Simulation summary

DFT-LDA run on ordered In₀.₅Al₀.₅N in Cm, no. 8 finished: average volume per atom = 12.5 Å3/atom
PET-OMat-S+D3(BJ) (machine-learned potential) run on ordered WS₀.₅Se₁.₅ in P3m1, no. 156 finished: average volume per atom = 19.3 Å3/atom